First-principles data

## Cs3AcAs2O6 [P-3m1]
r2SCAN meta-GGA results
E_f: -2.2 eV per atom

## Pd5TlP [P4/mmm]
r2SCAN meta-GGA results
R at λ = 450 nm: 57 %
R at λ = 550 nm: 63 %
R at λ = 633 nm: 61 %
R at λ = 650 nm: 61 %

## BaPb₂Se₆Sn₃ [#12]
r2SCAN+rVV10 results
energy above the convex hull: 61 meV atom⁻¹
E_coh: 3.73 eV per atom
theoretical density: 6.51 g/cm^3
E_form (SOC): -0.773 eV per atom

## LiO₂Y [#62]
r2SCAN meta-GGA results
shortest Li–O bond length: 1.90 angstrom
shortest Y–O bond length: 2.20 angstrom

## BiSCl [Pnma]
r2SCAN+rVV10 results
shortest Bi–S bond length: 2.67 angstrom
shortest Bi–Cl bond length: 2.90 angstrom

## Pd₂RhZr [#123]
r2SCAN meta-GGA results
g(EF): 0.71 per eV per atom

## Fe₂GaSc₈ [#12]
r2SCAN meta-GGA results
4p orbital population per Ga atom (occupied states): 3.1
barycentre of the filled part of the Ga 4p band referenced to the Fermi energy: -1.84 eV

## manganese hexacyanoosmate(II) [#162]
r2SCAN meta-GGA results
effective mass of conduction electrons within the a–b plane: 1.2 mₑ
electron effective mass along [001]: 0.73 mₑ

## Ge₄La₃Mg₇ [#12]
r2SCAN meta-GGA results
La-5d N(EF) per eV per La atom: 0.90
La-4f N(EF) per eV per La atom: 0.053
Ge-4s N(EF) per eV per Ge atom: 0.016
Ge-4p N(EF) per eV per Ge atom: 0.085

## BC₃La₃ [#63]
r2SCAN meta-GGA results
R at λ = 450 nm: 39 %
R at λ = 550 nm: 37 %
R at λ = 633 nm: 35 %
R at λ = 650 nm: 36 %

## Ba₈Pd₃Pt [#166]
r2SCAN+rVV10 results
plasma energy: 2.36 eV
root-mean-square Fermi velocity: 4.69 ×10⁵ m/s
λ × ρ0: 42.5 ×10⁻¹⁶ Ω m²
ħω_p,min: 2.33 eV
largest principal value of ωp: 2.37 eV
ρ0λ along the best axis: 42.0 ×10⁻¹⁶ Ω m²

## Sc₃Zn₅ [#139]
r2SCAN meta-GGA results
R at λ = 450 nm: 51 %
R at λ = 550 nm: 49 %
R at λ = 633 nm: 49 %
R at λ = 650 nm: 49 %

## CuPdTa₃ [#107]
r2SCAN meta-GGA results
5d orbital population per Ta atom (occupied states): 4.0
barycentre of the filled part of the Ta 5d band referenced to the Fermi energy: -2.19 eV
4d orbital population per Pd atom (occupied states): 9.2
barycentre of the filled part of the Pd 4d band referenced to the Fermi energy: -3.75 eV
3d orbital population per Cu atom (occupied states): 9.6
barycentre of the filled part of the Cu 3d band referenced to the Fermi energy: -3.28 eV

## Sr2Ag3Sn2 [C2/m]
r2SCAN meta-GGA results
average volume per atom: 26 Å³ per atom

## Ce₃Li₄Sn₄ [#71]
r2SCAN meta-GGA results
first-neighbor distance r(Li–Li): 2.76 angstrom
shortest Li–Sn bond length: 2.81 angstrom
shortest Ce–Sn bond length: 3.24 angstrom
shortest Li–Ce bond length: 3.33 angstrom

## Ac2Au3Al4Sn [P-4m2]
r2SCAN meta-GGA results
absorptive part of the interband relative permittivity at 0.5 eV: 64
absorptive part of the interband relative permittivity at 0.75 eV: 34
absorptive part of the interband relative permittivity at 1 eV: 26
absorptive part of the interband relative permittivity at 1.25 eV: 18
absorptive part of the interband relative permittivity at 1.5 eV: 17
absorptive part of the interband relative permittivity at 2 eV: 18